DFT results

With DFT (r2SCAN), we obtain for a Ga atom (bonded to 5 O; to 4 O without the defect; 2.39 Å from the defect) at an O vacancy holding two H (charge +2; as one H on metal and a hydroxyl; the missing O was bonded to 2 Ga and 2 Zn; nearest metals Ga at 1.8 Å, Zn at 2.6 Å, Zn at 2.9 Å, Ga at 3.0 Å and Zn at 3.1 Å) in amorphous Ga-Zn oxide (Ga:Zn = 1:1) (remark: not checked against measurements; a learned potential made the glass; without the cell's charged background, about 0.2 eV higher per unit of positive charge; with the core hole its sign may differ) an initial-state Ga 1s core-level binding energy shift relative to the Ga average in the defect-free film of 0.04 eV and an initial-state ΔBE(Ga 1s) vs. the same atom without the defect of 0.36 eV.